Formula & Symmetry & System & Method & Remark & Result \\
\hline
F/AlN(0001) at θ = 0.75 F per surface Al & - & surface F atom (bonded to Al; level with the adsorbate-free surface's top heavy atom; one of 5 alike) beside reacted AlCl3 (split into AlCl2 (on Al and F) and Cl (on Al)), coverage = 1.00/nm2 & r2SCAN on r2SCAN+rVV10 geometries & the slab has an unscreened polarization field; other products may be lower & Bader charge of F (ground state) -0.85 e; Bader charge of F (with the core hole, counting its charge) -0.01 e; range of the initial-state F 1s shifts over the like atoms (highest less lowest) 0.42 eV \\
Ir & No. 225 & F in an interstitial position, most favorable position, F 4-fold coordinated by Ir & r2SCAN & - & Bader charge of F -0.64 e; Bader volume of F 6.6 Å³ \\
4H-SiC & - & C-site F, 4H polytype, charge -1, on the C site with 4 Si at 1.88 to 1.90 Å, atom: F with 1 Si at 1.63 Å, part of the defect & r2SCAN & - & Bader charge of F (ground state) -0.94 e \\
(111) face of silicon whose topmost atoms each carry a single hydrogen atom & - & F atom (bonded to Si of the surface; one of 2 alike) of reacted ClF3 (split into ClF (with no bond to the surface) and 2 × F (on Si)), coverage = 0.87/nm2 & r2SCAN on r2SCAN+rVV10 geometries & other products may be lower & Bader charge of F (ground state) -0.86 e; Bader charge of F (with the core hole, counting its charge) -0.06 e; adsorbate's gain of Bader electrons with the core hole (which overstates the charge transfer) 0.20; range of the initial-state F 1s shifts over the like atoms (highest less lowest) 0.13 eV \\
bare Rh(111) & - & F atom (bonded to Mo; F-Mo 1.85 Å) of intact adsorbed MoF6, coverage 1.01 per nm² & r2SCAN on r2SCAN+rVV10 geometries & - & Bader charge of F (ground state) -0.57 e; Bader charge of F (with the core hole, counting its charge) 0.02 e; adsorbate's gain of Bader electrons with the core hole (which overstates the charge transfer) 0.70 \\
gaseous trifluoroacetylacetone (enol) (Htfac) & - & F atom (bonded to C; one of 3 alike), molecule in vacuo & r2SCAN on r2SCAN+rVV10 geometries & - & Bader charge of F (ground state) -0.66 e; Bader charge of F (with the core hole, counting its charge) 0.08 e; range of the initial-state F 1s shifts over the like atoms (highest less lowest) 0.10 eV \\
a-Si$_3$N$_4$ with 4.3 NH$_2$/nm² and 4.3 NH/nm² & - & F atom (in C2F3O2; bonded to C; one of 3 alike) of reacted CF3COOH (split into C2F3O2 (on Si) and H (on N)), coverage = 0.86/nm2 & r2SCAN on r2SCAN+rVV10 geometries & one small patch, and a learned potential made the glass; the surface is metastable, as it has a lower form; other products may be lower & Bader charge of F (ground state) -0.65 e; Bader charge of F (with the core hole, counting its charge) 0.08 e; adsorbate's gain of Bader electrons with the core hole (which overstates the charge transfer) 0.08 \\
wurtzite GaN & - & F-As pair ($\mathrm{F_{N}}$–$\mathrm{As_{N}}$), charge +2, atom: F with 4 Ga at 2.14 to 2.28 Å, part of the defect & r2SCAN & - & Bader charge of F (ground state) -0.83 e \\
clean α-Al$_2$O$_3$(0001) slab & - & F atom (bonded to C, and to Al of the surface) of intact adsorbed CF3COOH, coverage = 0.73/nm2 & r2SCAN on r2SCAN+rVV10 geometries & at best metastable, as a reacted form is lower; a bond of the surface opens & Bader charge of F (ground state) -0.69 e; Bader charge of F (with the core hole, counting its charge) 0.02 e; adsorbate's gain of Bader electrons with the core hole (which overstates the charge transfer) 0.16 \\
fluorinated monoclinic HfO$_2$($\bar{1}$11) with a surface F density of 18.3 × 10¹⁴ cm⁻² & - & surface F atom (bonded to Hf; 0.5 Å below the adsorbate-free surface's top heavy atom) beside intact adsorbed RuO4, coverage = 0.76/nm2 & r2SCAN on r2SCAN+rVV10 geometries & the surface is metastable, as it has a lower form; a bond of the surface opens & Bader charge of F (ground state) -0.68 e; Bader charge of F (with the core hole, counting its charge) 0.04 e \\
InGaZnO$_4$ & No. 10 & F-F pair ($\mathrm{F_{i}}$–$\mathrm{F_{i}}$), Ga and Zn ordered in rows, charge 0, on the O site with 2 Ga at 1.89 to 1.90 Å and 2 Zn at 1.99 to 2.34 Å, atom: F with 1 Ga at 1.90 Å, 2 Zn at 1.93 to 2.38 Å and 1 F at 2.42 Å, part of the defect & r2SCAN & - & Bader charge of F (ground state) -0.79 e \\
adsorbate-free CoSi$_2$(111) cut to expose an intact Si-Co-Si sandwich layer & - & F atom (bonded to C; one of 3 alike) of intact adsorbed CF3, coverage = 0.91/nm2 & r2SCAN on r2SCAN+rVV10 geometries & at best metastable, as a reacted form is lower & Bader charge of F (ground state) -0.68 e; Bader charge of F (with the core hole, counting its charge) 0.04 e; adsorbate's gain of Bader electrons with the core hole (which overstates the charge transfer) 0.32 \\
added fluorine atom in amorphous Ti$_{35}$Al$_{15}$N$_{50}$ & - & in one cell, at the most stable site, with nearby atoms Al 1.84, Ti 2.15, Ti 2.35, Ti 2.47 Å away & r2SCAN & a learned potential made the glass & Bader charge of F -0.89 e; rough partial volume of F 5.8 Å³; change in the cell's magnetic moment on adding F -1.63 μB; largest displacement of a host atom (one of Ti) 0.30 Å \\
a-SiO$_2$ with OH coverage of 4.1 nm⁻² & - & F atom (in a molecule with no bond to the surface; bonded to C; F-C 1.36 Å; one of 2 alike) of intact adsorbed hexafluorobutadiene, coverage = 0.69/nm2 & r2SCAN on r2SCAN+rVV10 geometries & one small patch, and a learned potential made the glass; the surface is metastable, as it has a lower form & Bader charge of F (ground state) -0.66 e; Bader charge of F (with the core hole, counting its charge) 0.06 e; adsorbate's gain of Bader electrons with the core hole (which overstates the charge transfer) 0.04; range of the initial-state F 1s shifts over the like atoms (highest less lowest) 0.32 eV \\
bare TiN (100) substrate & - & F atom (in F2S, which has no bond to the surface; bonded to S; one of 2 alike) of reacted SF6 (split into F2S (with no bond to the surface) and 4 × F (on Ti)), coverage = 0.86/nm2 & r2SCAN on r2SCAN+rVV10 geometries & other products may be lower; a charge-transfer final state, so the main line may lie higher & Bader charge of F (with the core hole, counting its charge) -0.01 e; adsorbate's gain of Bader electrons with the core hole (which overstates the charge transfer) 0.78 \\
clean (110) surface of molybdenum & - & F atom (bonded to C; F-C 1.38 Å; one of 3 alike) of intact adsorbed hexafluoroacetylacetone (enol), coverage = 0.89/nm2 & r2SCAN on r2SCAN+rVV10 geometries & - & Bader charge of F (ground state) -0.69 e; Bader charge of F (with the core hole, counting its charge) 0.00 e; adsorbate's gain of Bader electrons with the core hole (which overstates the charge transfer) 0.45; range of the initial-state F 1s shifts over the like atoms (highest less lowest) 0.20 eV \\
TiSi$_2$(001) (Strukturbericht C54, clean surface) & - & F atom (bonded to C; F-C 1.30 Å) of intact adsorbed hexafluorobutadiene, coverage = 0.64/nm2 & r2SCAN on r2SCAN+rVV10 geometries & the thin slab distorts; the surface is metastable, as it has a lower form; at best metastable, as a reacted form is lower & Bader charge of F (ground state) -0.64 e \\
clean (110) surface of tungsten & - & F atom (bonded to Mo, and to W of the surface; one of 2 alike) of intact adsorbed MoF6, coverage = 0.88/nm2 & r2SCAN on r2SCAN+rVV10 geometries & partly dissociated, with a bond stretched by over 18%; at best metastable, as a reacted form is lower; may include a change of magnetic state & Bader charge of F (with the core hole, counting its charge) -0.05 e; adsorbate's gain of Bader electrons with the core hole (which overstates the charge transfer) 0.57 \\
clean (0001) surface of ruthenium & - & F atom (bonded to 3 Ru of the surface) of the adsorbed product of the step MoF6 → MoF5* + F*, coverage = 0.99/nm2 & r2SCAN on r2SCAN+rVV10 geometries & the product may have lower forms & Bader charge of F (ground state) -0.65 e; Bader charge of F (with the core hole, counting its charge) -0.04 e; adsorbate's gain of Bader electrons with the core hole (which overstates the charge transfer) 0.45 \\
clean NiSi(010) (Pnma setting, b the shortest axis) & - & F atom (in F5W; bonded to W; F-W 1.91 Å; one of 3 alike) of reacted WF6 (split into F5W (on Si) and F (on Si)), coverage = 0.89/nm2 & r2SCAN on r2SCAN+rVV10 geometries & the thin slab distorts; the surface is metastable, as it has a lower form; other products may be lower & Bader charge of F (ground state) -0.66 e; Bader charge of F (with the core hole, counting its charge) -0.02 e; adsorbate's gain of Bader electrons with the core hole (which overstates the charge transfer) 0.70; range of the initial-state F 1s shifts over the like atoms (highest less lowest) 0.58 eV \\
H-terminated Si$_{0.5}$Ge$_{0.5}$(100)-(2×1) (one H per dimer atom) & - & F atom (in F2N; bonded to N; one of 2 alike) of reacted NF3 (split into F2N (on Ge) and F (on Si)), coverage = 0.82/nm2 & r2SCAN on r2SCAN+rVV10 geometries & one random arrangement of the alloy; other products may be lower; less sure, as electrons probably drifted into a level that the hole pulls down & Bader charge of F (with the core hole, counting its charge) 0.15 e; adsorbate's gain of Bader electrons with the core hole (which overstates the charge transfer) 0.37 \\
bare RuAl (110) substrate & - & F atom (bonded to W, and to Ru of the surface) of intact adsorbed WF6, coverage = 1.00/nm2 & r2SCAN on r2SCAN+rVV10 geometries & partly dissociated, with a bond stretched by over 18%; at best metastable, as a reacted form is lower & Bader charge of F (ground state) -0.63 e; Bader charge of F (with the core hole, counting its charge) -0.01 e; adsorbate's gain of Bader electrons with the core hole (which overstates the charge transfer) 0.66 \\
Pd$_2$Si & No. 189 & $\mathrm{F_{i}}$ migration, F at the maximum of the energy profile for [001] diffusion, neighboring 1 Si & r2SCAN & - & Bader charge of F -0.91 e; Bader volume of F 9.1 Å³ \\
monoclinic Ga$_2$O$_3$ & - & vacancy-F pair ($\mathrm{V_{O}}$–$\mathrm{F_{O}}$), charge +1, on the O site with 3 Ga at 1.84 to 1.94 Å, atom: F with 3 Ga at 2.05 to 2.12 Å and 1 O at 2.62 Å, part of the defect & r2SCAN & - & Bader charge of F (ground state) -0.80 e \\